First-principles data

Q: What does PBEsol give for Li2NiIn (F-43m) (-1.2% biaxial strain in the (111) plane)?
A: The lattice constant a is 6.084 Å, the density is 5.528 g/cm³, the mean distance to the nearest neighbour is 2.621 Å, the shortest distance from Ni to its first shell of neighbours is 2.619 Å, the longest distance from Ni to its first shell of neighbours is 2.682 Å and the strain normal to the (111) plane is 0.637 %.

Task: estimate the PBE result for orthorhombic TiWO5 (Pmc21, #26) (under biaxial strain of -1% in the (001) plane).
Answer: lattice constant a 3.457 Å, lattice constant b 5.517 Å, lattice constant c 11.96 Å, density 4.538 g/cm³, mean distance to the nearest neighbour 1.818 Å and shortest distance from W to its first shell of neighbours 1.752 Å

Task: estimate the PBE+D3(BJ) result for orthorhombic AuCu3O8 (Amm2, #38) (at a pressure of 8 GPa).
Answer: lattice constant a 8.627 Å, lattice constant b 2.904 Å, lattice constant c 9.374 Å, density 7.291 g/cm³, mean distance to the nearest neighbour 1.915 Å and change in volume -10.89 %

Q: What does rev-vdW-DF2 give for rhombohedral graphite (C) (under biaxial strain of +1.5% in the (0001) plane)?
A: The lattice constant a is 2.503 Å, the lattice constant c is 10.00 Å, the density is 2.206 g/cm³, the mean distance to the nearest neighbour is 1.445 Å, the shortest distance from C to its first shell of neighbours is 1.445 Å and the longest distance from C to its first shell of neighbours is 1.445 Å.
Measurements on unstrained C (graphite β, rhombohedral, R-3m) find a = 2.461, c = 10.061 Å (hexagonal axes). Measurements on unstrained C (phase not stated) find a density of 3.51 g/cm³.

Q: What does PBE give for trigonal In3ScAl2N6 (P31m, #157)?
A: The lattice constant a is 5.913 Å, the lattice constant c is 5.492 Å, the density is 5.266 g/cm³, the mean distance to the nearest neighbour is 1.999 Å, the shortest distance from N to its first shell of neighbours is 1.891 Å and the longest distance from N to its first shell of neighbours is 2.201 Å.

Task: estimate the PBEsol result for orthorhombic Ta2O5 (Pmmn, #59) (under biaxial strain of +0.75% in the (001) plane).
Answer: lattice constant a 3.874 Å, lattice constant b 13.11 Å, lattice constant c 3.862 Å, density 7.480 g/cm³, mean distance to the nearest neighbour 1.945 Å and shortest distance from Ta to its first shell of neighbours 1.916 Å
As measured, unstrained Ta2O5 (rhombic) has a density of 8.2 g/cm³.

Q: What does PBE give for SrPbGeO4 (P212121) (+2.25% biaxial strain in the (010) plane)?
A: The lattice constant a is 6.227 Å, the lattice constant b is 7.328 Å, the lattice constant c is 10.32 Å, the density is 6.084 g/cm³, the mean distance to the nearest neighbour is 1.967 Å and the shortest distance from O to its first shell of neighbours is 1.773 Å.

Q: What does LDA give for hexagonal CsK2 (P63/mmc, #194) (under biaxial strain of -1% in the (0001) plane)?
A: The lattice constant a is 8.383 Å, the lattice constant c is 14.36 Å, the density is 1.604 g/cm³, the mean distance to the nearest neighbour is 4.431 Å, the shortest distance from Cs to its first shell of neighbours is 4.924 Å and the longest distance from Cs to its first shell of neighbours is 5.373 Å.

Task: estimate the r²SCAN result for rhombohedral LiNbO3 (R3c, #161) (under uniaxial strain of -3% in the [1-100] direction).
Answer: lattice constant a 5.031 Å, lattice constant c 13.99 Å, density 4.717 g/cm³, mean distance to the nearest neighbour 1.899 Å, shortest distance from O to its first shell of neighbours 1.863 Å and longest distance from O to its first shell of neighbours 2.274 Å
In the lab, unstrained LiNbO3 (R3c) shows a = 5.148, c = 13.863 Å (hexagonal axes) and a density of 4.64 g/cm³ (298 K).

Task: estimate the PBE+U result for hexagonal Tb2Gd3Hg3 (P63/mcm, #193).
Answer: lattice constant a 9.012 Å and lattice constant c 6.605 Å

Task: estimate the PBE result for orthorhombic CrVSe4 (Imma, #74) (at a pressure of 1 GPa).
Answer: lattice constant a 6.833 Å, lattice constant b 7.274 Å, lattice constant c 9.914 Å, density 5.645 g/cm³, mean distance to the nearest neighbour 2.493 Å and shortest distance from Se to its first shell of neighbours 2.489 Å

Task: estimate the PBEsol result for tetragonal MnCo7 (P4/mmm, #123).
Answer: lattice constant a 3.456 Å, lattice constant c 6.909 Å, density 9.406 g/cm³ and mean distance to the nearest neighbour 2.440 Å

Q: What does PBEsol give for rhombohedral AuIn (R-3m, #166)?
A: The lattice constant a is 3.622 Å, the lattice constant c is 11.39 Å, the density is 12.01 g/cm³ and the mean distance to the nearest neighbour is 2.824 Å.

Task: estimate the PBEsol result for orthorhombic FePt2Cu (Pmmm, #47) (under uniaxial strain of +1% in the [010] direction).
Answer: lattice constant a 3.557 Å, lattice constant b 3.912 Å, lattice constant c 3.885 Å, density 15.65 g/cm³, mean distance to the nearest neighbour 2.634 Å and shortest distance from Fe to its first shell of neighbours 2.634 Å
In experiments on unstrained FePt2Cu (tulameenite, P4/mmm), the density is 15.62 g/cm³ (calculated from X-ray cell).

Q: What does PBEsol give for tetragonal InGa2As3 (I-4m2, #119) (under biaxial strain of +1.6% in the (001) plane)?
A: The lattice constant a is 4.164 Å, the lattice constant c is 17.20 Å, the density is 5.334 g/cm³, the mean distance to the nearest neighbour is 2.506 Å, the shortest distance from As to its first shell of neighbours is 2.482 Å and the longest distance from As to its first shell of neighbours is 2.616 Å.

Q: What does PBE give for rhombohedral K6IrCrF12 (R-3m, #166)?
A: The lattice constant a is 6.321 Å, the lattice constant c is 31.07 Å, the density is 3.275 g/cm³, the mean distance to the nearest neighbour is 2.267 Å, the shortest distance from Cr to its first shell of neighbours is 1.930 Å and the longest distance from Cr to its first shell of neighbours is 1.930 Å.